Compound & Case & Theory & Remark & Energy change on adsorption of the intact molecule (negative if bound) [eV] \\
\hline
methylated amorphous SiO$_2$ with 2.8 Si-CH$_3$/nm² and 1.4 OH/nm² (model of SiOCH) & bis(ethylcyclopentadienyl)ruthenium adsorbed on a full inhibitor layer of 1,3-diisopropylimidazol-2-ylidene (bound by IiPr + H* → C9H17N2*; 0.7 per nm²), in-plane cell area 1.45 nm² & ωB97M-V//r²SCAN+rVV10 & not checked against measurements; one patch of a glass that a learned potential made; the slab may have a lower form & -0.96 \\
clean Mo(110) & MoCl5 adsorbed on a full inhibitor layer of pinacolborane (bound by HBpin → BC6H12O2* + ½ H2; 2.6 per nm²), less one molecule per cell,, in-plane cell area 1.54 nm² & rev-vdW-DF2//r²SCAN+rVV10 & not checked against measurements & -6.29 \\
clean W(110) & H2O adsorbed on a full inhibitor layer of aniline (bound by aniline → C6H6N* + ½ H2; 2.0 per nm²), in-plane cell area 1.48 nm² & optB88-vdW//r²SCAN+rVV10 & r2SCAN+rVV10 missed its lab check on layers' densities and losses; includes a rearrangement of the surface & -0.76 \\
amorphous Al$_2$O$_3$ film surface with an areal OH density of 7.2/nm² & WCl5 adsorbed on a full inhibitor layer of acetylacetone (enol) (bound by Hacac + OH* → C5H7O2* + H2O; 3.6 per nm²), in-plane cell area 1.11 nm² & r²SCAN+rVV10 & not checked against measurements; one patch of a glass that a learned potential made; the slab has a lower form & -0.67 \\
bare TiN(100) surface & MoO2Br2 adsorbed on a full inhibitor layer of acetylacetone (enol) (bound by Hacac → C5H7O2* + ½ H2; 3.4 per nm²), less one molecule per cell,, in-plane cell area 1.78 nm² & rev-vdW-DF2//r²SCAN+rVV10 & not checked against measurements; the adsorbed precursor is ionized, so this holds only at about one per cell & -0.87 \\
bare Ru(0001) & HfCl4 adsorbed on a full inhibitor layer of aniline (bound by aniline → C6H6N* + ½ H2; 1.9 per nm²), 1.57 nm² cell & optB88-vdW//r²SCAN+rVV10 & not checked against measurements & -2.80 \\
a-Si$_3$N$_4$ with 4.3 NH$_2$/nm² and 4.3 NH/nm² & tetrakis(dimethylamido)titanium adsorbed on a full inhibitor layer of acetylacetone (enol) (bound by Hacac + NH2* → C5H7O2* + NH3; 3.4 per nm²), in-plane cell area 1.16 nm² & HSE06-D3(BJ)//r²SCAN+rVV10 & not checked against measurements; one patch of a glass that a learned potential made; the slab has a lower form & -0.75 \\
amorphous HfO$_2$ film surface with an areal OH density of 6.7/nm² & tetrakis(dimethylamido)hafnium adsorbed on a full inhibitor layer of ethanol (bound by EtOH + OH* → C2H5O* + H2O; 5.9 per nm²), less one molecule per cell,, in-plane cell area 1.19 nm² & HSE06-D3(BJ)//r²SCAN+rVV10 & not checked against measurements; one patch of a glass that a learned potential made & -0.94 \\
amorphous TiO2 with 4.1 OH per nm² & HfCl4 adsorbed on a full inhibitor layer of butylphosphonic acid (bound by BuPO3H2 + OH* → PC4H10O3* + H2O; 3.4 per nm²), 1.46 nm² cell & HSE06-D3(BJ)//r²SCAN+rVV10 & not checked against measurements; one patch of a glass that a learned potential made & -1.67 \\